Calculated properties

Calculations on Tl_In in In1 Mn1 Ti2 (P4/mmm) (1 in 8) with DFT (PBEsol) yield a substitution energy of 0.54 eV.

Calculations on C_N (next to 1 Ga, 2 Ge and 1 Zn) in Ga2 Ge3 N8 Zn3 (P-4) (1 in 16) with DFT (PBEsol) (remark: doubtful) yield a net spin moment of the cell of 0.170 μB and a largest spin moment on one atom of 0.035 μB.

Calculations on CaIn3Bi2 (C2/c) with HISS yield a computed band gap of 0.00 eV.

Calculations on As_Te (site 2 of 6) in Bi1 Ga1 Sb2 Te6 (P1) (1 in 18) with HSE06 hybrid DFT (remark: doubtful: it includes the strain energy of another functional's geometry) yield a substitution energy of 0.41 eV.